BaNiSn3 in I4mm, r2SCAN structure by LAK + Boltzmann transport with a constant mean free path (remark: the same calculation in r2SCAN missed its lab check) => apparent Hall density at T = 295 K based on the magnitude of the average R$_H$ 3.97 ×10²² cm⁻³, 295 K Hall mobility per nm of MFP 0.789 cm²/Vs